Computed values

formula, space group, system, theory, calculated smallest direct gap [eV]
CdZnTe2, P3m1, +1.5% biaxial strain in the (0001) plane, HSE06@PBE, 1.319